PET-OMat-S (machine-learned potential) gives Ca4 Cd1 Ge4 Hg3 (space group I-42m, #121) a volume of 25 Å³ per atom.
MACE-MPA-0 (machine-learned potential) gives Sb substituting for Si in HfRh4Zn2Si (space group P4/mmm) (1 in 4) a substitution energy of 1.2 eV.
GGA-PBEsol gives a neutral Cu vacancy (site 1 of 2) in Cu3AlTe4 (space group I-42m) (32-atom cell) a density of states within about 0.4 eV of the Fermi level of 0.587 states/eV per atom.
HSE gives Ca2 Cd2 P3 (space group C2/m, #12) a density of 4.206 g/cm³, a mean distance to the nearest neighbour of 2.636 Å, a lattice constant a of 15.65 Å, a lattice constant b of 4.255 Å, a lattice constant c of 11.70 Å and a β of the conventional cell of 126.2 °.
r2SCAN+SOC predicts that a lead dopant on a tin site in Mo1 Nb1 Sn4 (space group I4/mcm, #140) (1 of 16 replaced) has a density of states within about 0.4 eV of the Fermi level of 0.570 states/eV per atom.
r²SCAN gives the (110) surface plane of Ca5 Mg4 Y1 (space group P4/mmm, #123) (film 10.9 angstroms in thickness) a calculated band gap of 0.0 eV.
GGA-PBEsol gives the (110) surface plane of Cu1 Ni2 Ru2 (space group I4/mmm, #139) (film 5.5 angstroms in thickness) a surface energy of 2.8 J/m².
r2SCAN+rVV10 predicts that Co1 Fe1 Te4 (space group P2/m, #10) has a volume of 24 Å³ per atom.